Calculated properties

r²SCAN run on Co2Be(107) surface (I4/mmm) finished: surface energy = 2.57 J/m2
r²SCAN run on NaMn3AlO8(11-23) surface (R-3m) finished: surface energy = 1.27 J/m2